Calculated properties

Crystal	Space group	Case	Functional	Result
Ti2CAs	P63/mmc	Al replacing As (Al_As), 12.5% Al substitution	DFT (r2SCAN)	cell length a 3.168 angstrom; lattice parameter c 12.24 angstrom; average of the 6 shortest interatomic distances from the doping site 2.715 angstrom; relative change in volume per atom 0.283 %
ScHf4N4	I4/m	-	DFT (r2SCAN)	cell length a 7.185 angstrom; lattice parameter c 4.496 angstrom
Cu2ZnSnS4	I-4	Na replacing Zn (Na_Zn), 1 of 4 replaced	DFT (r2SCAN)	cell length a 5.418 angstrom; lattice parameter c 11.01 angstrom; average of the 4 shortest interatomic distances from the doping site 2.575 angstrom; relative change in volume per atom 1.883 %
V5Si3	P63/mcm	Fe replacing vanadium (Fe_V) (8-fold site), 1 of 20 replaced	DFT (r2SCAN)	cell length a 7.087 angstrom; lattice parameter c 4.799 angstrom; average of the 8 shortest interatomic distances from the doping site 2.436 angstrom; relative change in volume per atom 0.041 %